Within r²SCAN, Fe2NiPt in P4/mmm is found to have a mean atomic volume of 12.6 A^3/atom. Within r²SCAN, O₅Ru₂ in Pbam is found to have a mean atomic volume of 11.5 A^3/atom. Within r²SCAN, FeCoAu2 in P4/mmm is found to have a mean atomic volume of 14.8 A^3/atom. Within r²SCAN+rVV10, Mg₃P₄W in P1 is found to have a mean atomic volume of 18.5 A^3/atom. HfNa₂S₃ in C2/m was studied in r²SCANh, where its mean atomic volume equals 20.7 A^3/atom. Within r²SCAN, ordered Mn₃Ge₀.₅Si₀.₅ in P4/mmm is found to have a mean atomic volume of 12.4 A^3/atom. Within r²SCAN+rVV10, BiIn₅Se in P3m1 is found to have a mean atomic volume of 28.9 A^3/atom. Within r²SCAN+rVV10, As₄CoFeRhSb in Cc is found to have a mean atomic volume of 17.0 A^3/atom.